Calculated properties

| Formula | Case | Theory | Remark | Result |
|---|---|---|---|---|
| amorphous TiO2 film surface with an areal OH density of 4.1/nm² | reaction O-H* + TiCl4 → O-TiCl3* + HCl, A = 1.46 nm² per cell | r²SCAN+rVV10 | one patch of a glass that a learned potential made | H-Cl distance at the transition state (a bond that the reaction forms) 1.46 Å; Ti-O distance at the transition state (a bond that the reaction forms) 1.98 Å; O-H distance at the transition state (a bond that the reaction breaks) 1.33 Å; Ti-Cl distance at the transition state (a bond that the reaction breaks) 3.43 Å; lower bound on the transition state's imaginary frequency 502 cm-1; zero-point correction to the transition-state energy (relative to the separated reactants) -0.09 eV |
| (101) surface of α-cristobalite SiO2 with a single-silanol density of 4.9 nm⁻² | etch step (*O)3SiF + PF3(g) → (*O)2SiF2 + *OPF2 (PF3 breaking the Si-O back bond), simulation cell of 1.63 nm² | r²SCAN+rVV10 | - | change in the cell's outward dipole (with the products adsorbed, from the surface before the step) -0.02 e Å |
| reaction Ir(acac)3* → Ir(acac)2* + acac* on Si-terminated IrSi(011) (axes b < a < c) | acac: acetylacetonate | harmonic transition-state theory on RPBE//rev-vdW-DF2 | DFT didn't follow the whole path; the reactant is unbound in this method, so this means little | log10 of the forward rate constant in s⁻¹ (200 °C) -2.3; log10 of the forward rate constant in s⁻¹ (300 °C) 0.3; log10 of the forward rate constant in s⁻¹ (400 °C) 2.2 |
| surface-hydroxylated m-HfO2(-111) (2.3 OH_t and 2.3 OH_br per nm²) | C atom (bonded to 3 H and Al; C-Al 1.95 Å) of intact adsorbed AlMe2Cl, surface coverage 0.76 nm⁻² | HSE06 ΔSCF on r²SCAN+rVV10 geometries | its lab check passed, but had no case like this | core-level C 1s binding energy (from the vacuum level of the adsorbate-free surface, calibrated to one measured line) 288.16 eV |
| reaction Mo(C2H5)Cp2Cl* → Mo(C2H4)Cp2Cl* + H* on Mo(110) | - | rev-vdW-DF2 | this method puts whole depositions too far uphill | reaction energy (each species adsorbed separately) -1.12 eV |
| two-atom system of uncharged Fe and Se in free space | lowest-lying state found, taken as positive with the positive pole at Se | scalar-relativistic r²SCAN | - | dipole moment (1.2 Å apart) -0.28 D; dipole moment (1.3 Å apart) -0.89 D; dipole moment (1.4 Å apart) -1.51 D; dipole moment (1.5 Å apart) -2.01 D; dipole moment (1.6 Å apart) -2.46 D; dipole moment (1.8 Å apart) -3.36 D |
| GaN(10-10), with one NH2 on each top Ga and one H on each top N | reaction N-H* + GaMe3 → N-GaMe2* + CH4 (first ligand exchange), 0.99 nm² cell | transition-state theory on HSE06-D3(BJ)//r²SCAN+rVV10 | r2SCAN+rVV10 missed its lab check on barriers; a higher saddle may lie on the way | log10 of the rate constant of crossing the barrier in s⁻¹ (from the adsorbed state, 100 °C) -5.7; log10 of the rate constant of crossing the barrier in s⁻¹ (from the adsorbed state, 200 °C) -1.8; log10 of the rate constant of crossing the barrier in s⁻¹ (from the adsorbed state, 300 °C) 0.7; log10 of the rate constant of crossing the barrier in s⁻¹ (from the adsorbed state, 400 °C) 2.5 |
| zinc–oxygen bond breaking in Zn(OH)(H2O)2–OIn(OH)2(H2O) on reaction with HCl in water (cluster model of an oxide of indium, gallium, zinc or tin, for example IGZO or ITO) | 3 extra explicit H2O, [preassociated etchant] = 1 M, via initial coordination of the entering group to the metal | ωB97M-V/C-PCM//B3LYP-D4 | this method missed its lab check; the metal has fewer neighbors than in many solids, so may react far more easily than its film; the metal may hold too few waters; ωB97M-V's barriers on metals are below measured ones; forms with a further bridge, which can be much lower, were left out | Gibbs energy barrier at 25 °C (largest rise from the reactants or any minimum reached first) 22.7 kJ/mol; log10 of the Eyring rate per bond in s⁻¹ (25 °C, 1 mol/L of preassociated etchant) 8.8 |
| clean In0.5Ga0.5As(110) with adsorbed HfCl4 | associative (non-dissociative) adsorption at 0.69 nm⁻² | ωB97M-V//r²SCAN+rVV10 | the same calculation in r2SCAN+rVV10 missed its lab check; the alloy is an ordered stand-in | adsorption energy (negative if bound) -1.36 eV |
| (OH + H)/Si(100)-(2×1) with one pair on every dimer and all pairs oriented alike along the row | band of the Si-O stretch of OH bonded to Si (2 modes per cell) at the reacting site before the step O-H* + Hf(NEtMe)4 → O-Hf(NEtMe)3* + HNEtMe, in-plane cell area of 1.2 nm² | r²SCAN+rVV10 | not checked against measurements; this method's intensities are noisy on Si and Ge, and weak ones by twofold or more | infrared intensity (per cell, field normal to the surface) 140 km/mol |
| hydroxyl-terminated α-Al2O3(0001) at a bridging OH coverage of 15.3 nm⁻² | F atom (bonded to W; accepting an H bond from O; one of 4 alike) of intact adsorbed WOF4, surface coverage 0.73 nm⁻² | HSE06 ΔSCF on r²SCAN+rVV10 geometries | not checked against measurements; less sure, as electrons probably drifted into a level that the hole pulls down | core-level F 1s binding-energy shift (relative to F bonded to W in gaseous WOF4) -2.29 eV |
| amorphous In-Ga oxide (In:Ga = 1:2) | O atom (bonded to 2 In and 1 Ga; to 2 In and 2 Ga without the defect; 3.84 Å from the defect) at an O vacancy holding two H (charge +2; as one H on metal and a hydroxyl; the missing O was bonded to 1 In and 2 Ga; nearest metals Ga at 1.8 Å, In at 2.1 Å, Ga at 2.2 Å, In at 3.3 Å and Ga at 3.6 Å) | LAK on r²SCAN geometries | such values missed their lab check; a learned potential made the glass; the structure isn't a minimum in HSE06 | quadrupole coupling C_Q of ¹⁷O 5.97 MHz |
| non-crystalline Si3N4 with 4.3 surface NH2 and 4.3 surface NH per square nanometer | reaction Ru(chd)(CO)3 → RuC9H8O3(NH2)* (in which the surface's Si-N bond parts, with what it took from the surface in brackets; Ru(chd)(CO)3 = tricarbonyl(1,3-cyclohexadiene)ruthenium) at a full inhibitor layer of acetic acid (bound by AcOH + NH2* → C2H3O2* + NH3; 4.3 per nm²), less one molecule per cell,, A = 1.16 nm² per cell | r²SCAN+rVV10 | one patch of a glass that a learned potential made; the slab has a lower form | reacting O-Si distance at the transition state 2.22 Å; reacting C-N distance at the transition state 1.49 Å; reacting Si-N distance at the transition state 1.92 Å |
| a shorted capacitor of tetragonal (P4mm) PbTiO3 (001) between RuO2-ended SrRuO3(001) electrodes | 13 cation planes thick, ending in PbO, cubic perovskite SrRuO3 strained to fit the film, abrupt single-domain model | TASK on r²SCAN+rVV10 geometries | the same calculation in r2SCAN+rVV10 missed its lab check; a band edge is near the Fermi level in r2SCAN+rVV10, so carriers may spill into the film; includes any change in the interface's bonding | change in the electron barrier on polarization switching (pointing away from the electrode minus toward it) 1.20 eV |
| adlayer of dmbd on Al-terminated RuAl(100) | 1.61 nm² cell, dmbd: 2,3-dimethylbutadiene | r²SCAN+rVV10//rev-vdW-DF2 | not checked against measurements; at best metastable in rev-vdW-DF2; a forced packing, past saturation | mean adsorption energy per adsorbate (negative if bound) (5.0 per nm²) 0.63 eV |
| O⁺ fragment ion production via e⁻ + VOF3 → VF3 + O⁺ + 2e⁻ in the gas phase | - | r²SCAN-D4//ωB97X-D3(BJ) | not checked against measurements | thermochemical threshold energy at 0 K 19.98 eV |